Calculated properties

We ran DFT (r2SCAN) on Ca₃Cu₃AsPSb (P-62c) and found that its energy of mixing from Ca3Cu3As2Sb and Ca3Cu3P2Sb in the P-62m structure is 1.064 meV/atom.